Simulation summary

C10H14N3O8P (space group P-1) by r²SCAN + SOC => valence spin splitting 0.00 meV, valence spin splitting coefficient α 0.00 eV Å, conduction spin splitting 0.00 meV, conduction spin splitting coefficient α 0.00 eV Å
platinum tin sulfide (PtSn3S8) (space group R-3m) by r²SCAN + SOC => valence spin splitting 0.00 meV, valence spin splitting coefficient α 0.00 eV Å, conduction spin splitting 0.00 meV, conduction spin splitting coefficient α 0.00 eV Å
barium scandium oxide (Ba2Sc2O5) (space group C2/c) by r²SCAN + SOC => valence spin splitting 0.00 meV, valence spin splitting coefficient α 0.00 eV Å, conduction spin splitting 0.00 meV, conduction spin splitting coefficient α 0.00 eV Å
Si(NH3)2F4·2NH3 (space group Cmce) by r²SCAN + SOC => valence spin splitting 0.00 meV, valence spin splitting coefficient α 0.00 eV Å, conduction spin splitting 0.00 meV, conduction spin splitting coefficient α 0.00 eV Å